Ir (111)/thortveitite-structured Sc2Si2O7 (110) interface
functional: r2SCAN+rVV10 with HSE06 band edges
n-type Schottky barrier: 2.46 eV

Ag (001)/calcite-structured MgCO3 (10−14) interface
functional: r2SCAN+rVV10
remark: this method failed a lab check: a work of adhesion's change between two substrates
interfacial work of separation: 0.47 J/m2
interfacial work of adhesion (bounded above by 2γ of the metal): 0.47 J/m2
contact angle: 129 deg

Te (10-10) with a P2O5 (100) overlayer
functional: r2SCAN+rVV10 with HSE06 band edges
valence band discontinuity ΔE_v (positive if higher in the film): -6.18 eV
conduction band discontinuity ΔE_c (positive if higher in the film): 1.01 eV

YPt3 (100)/CoAl2O4 (100)
functional: r2SCAN+rVV10
remark: this method failed a lab check: work of separation
interfacial work of separation: 2.51 J/m2

RuAl(110) on ReB2(10−10) (rhenium diboride structure)
functional: r2SCAN+rVV10
interfacial work of separation: 4.87 J/m2
interfacial work of adhesion (bounded above by 2γ of the metal): 4.87 J/m2
contact angle: 37 deg
interfacial separation: 1.90 angstrom

Pm-3m SrZrO3(110) on F-43m AlAs(110)
functional: r2SCAN+rVV10
interfacial work of separation: 1.97 J/m2
closest atomic contact across the interface: 1.77 angstrom
potential step due to the interface dipole: -1.35 eV

P-6m2 MoP(10-10) on P21/m ZrSe3(001)
functional: r2SCAN+rVV10
remark: this method failed a lab check: work of separation
interfacial work of separation: 0.35 J/m2

a-SiO2/largely crystalline HfO2 with a dipole layer of mixed oxide, 75% Al plus 25% Zr
functional: r2SCAN with HSE06's opening
remark: a learned potential made the glass
theoretical E_g(slab): 5.133 eV

Sb2AsS2 (20-1) with a Cu2ZnGeTe4 (100) overlayer
functional: r2SCAN+rVV10 with HSE06 band edges
valence band discontinuity ΔE_v (positive if higher in the film): -0.24 eV
conduction band discontinuity ΔE_c (positive if higher in the film): -0.46 eV

cubic CdSe (110) with an orthorhombic SrZrO3 (010) overlayer
functional: r2SCAN+rVV10 with HSE06 band edges
valence band discontinuity ΔE_v (positive if higher in the film): -1.89 eV
conduction band discontinuity ΔE_c (positive if higher in the film): 2.03 eV

Pm-3m Na3OCl(100) on F-43m CdTe(110)
functional: r2SCAN+rVV10
interfacial work of separation: 0.76 J/m2
closest atomic contact across the interface: 2.20 angstrom
potential step due to the interface dipole: -1.55 eV

Zr3Si2 on Si(111), with segregated S
functional: r2SCAN with HSE06 band edges
remark: this method failed its lab check
n-type Schottky barrier: 0.33 eV
p-type Schottky barrier: 0.78 eV

film of crystalline IrZn on amorphous Al2O3
functional: r2SCAN
remark: a learned potential made the glass
work function of the metal surface exposed by separating the interface: 4.960 eV
W_sep (unrelaxed): 1.241 J/m2

crystalline NbC on amorphous HfO2 with 7 O/nm² between them
functional: r2SCAN
remark: a learned potential made the glass
work function of the metal surface exposed by separating the interface: 5.476 eV

Pd/AlP (110) interface
functional: r2SCAN
interface energy E_int: -1.65 J/m2

Ni2Ga3/CdZnTe2 (001) interface
functional: r2SCAN
interface energy E_int: 1.14 J/m2

PtSi on CdSe(0001)
functional: r2SCAN with HSE06 band edges
remark: this method failed a lab check: a barrier's change between two contacts on one III–V crystal; this method failed a lab check: a barrier's change between two nitrides or other such compounds on Si or Ge
n-type Schottky barrier: 0.15 eV
p-type Schottky barrier: 1.27 eV

1L MoSSe (S side down) contacted by Sb (0001)
functional: r2SCAN+rVV10
W_ad (unrelaxed): 0.265 J/m2
interfacial spacing: 3.379 angstrom
contact work function: 4.209 eV
change in vacuum level upon adsorption of the 2D material: -0.351 eV

monoclinic ZrO2 (110) with a LiNbO3 (11-20) overlayer
functional: r2SCAN+rVV10 with HSE06 band edges
valence band discontinuity ΔE_v (positive if higher in the film): -0.70 eV
conduction band discontinuity ΔE_c (positive if higher in the film): -0.87 eV

Cr/InAlAs2 (110) interface
functional: r2SCAN with HSE06 band edges
remark: this method failed a lab check: a barrier's change between two contacts on one III–V crystal; this method failed a lab check: a barrier's change between two nitrides or other such compounds on Si or Ge
n-type Schottky barrier: 0.22 eV
p-type Schottky barrier: 1.14 eV

AlB2-type YSi2 (10-10)/CaHI (001) stack
functional: r2SCAN+rVV10 with HSE06 band edges
remark: this method failed a lab check: a barrier's change between two metals on one substrate
n-type Schottky barrier: 1.47 eV
p-type Schottky barrier: 2.44 eV

amorphous La0.7Al0.3O1.5 on monolayer WS2
functional: r2SCAN with hybrid band edges
remark: a learned potential made the glass; this method failed its lab check
electron tunneling barrier: 3.271 eV
hole tunneling barrier: 0.147 eV

LaLuO3 (001) with an AlSb (110) overlayer
functional: r2SCAN+rVV10 with HSE06 band edges
valence band discontinuity ΔE_v (positive if higher in the film): 3.22 eV
conduction band discontinuity ΔE_c (positive if higher in the film): -1.78 eV

PdGa5/4H-SiC (000-1) interface
functional: r2SCAN with HSE06 band edges
remark: this method failed its lab check
n-type Schottky barrier: 2.40 eV
p-type Schottky barrier: 0.73 eV

film of crystalline Nb3ZrC4 on amorphous Al2O3, with 4.5 interfacial O atoms per nm²
functional: r2SCAN
remark: a learned potential made the glass
work function of the metal surface exposed by separating the interface: 4.701 eV

junction between Ge0.625Si0.375 and Ge0.03125Si0.96875, pseudomorphic on Si(001)
functional: HSE06 + SOC
conduction band discontinuity ΔE_c (positive if higher in the second layer): -0.219 eV
valence band discontinuity ΔE_v (positive if higher in the first layer): 0.623 eV
theoretical band gap of the first layer: 0.693 eV
theoretical band gap of the second layer: 1.097 eV

Ta2Si on Si(111), with segregated Mo
functional: r2SCAN with HSE06 band edges
remark: this method failed its lab check
n-type Schottky barrier: 0.55 eV
p-type Schottky barrier: 0.57 eV

PtTeS on ZrS2
functional: r2SCAN+rVV10 with HSE06 band edges
conduction band discontinuity ΔE_c (positive if higher in the top layer): -0.257 eV

Sn (100)/bixbyite-structured Sc2O3 (110) interface
functional: r2SCAN+rVV10 with HSE06 band edges
n-type Schottky barrier: 2.00 eV

film of largely disordered Y3Ni on amorphous Al2O3, with 2 interfacial O atoms per nm²
functional: r2SCAN with HSE06 band edges
remark: a learned potential made the glass; doubtful
p-type Schottky barrier: 5.07 eV

V/InAlP2 (110) interface
functional: r2SCAN
interface energy E_int: 0.00 J/m2

MoSi2 (110)/Al5C3N (0001)
functional: r2SCAN+rVV10
closest atomic contact across the interface: 1.99 angstrom
potential step due to the interface dipole: 0.91 eV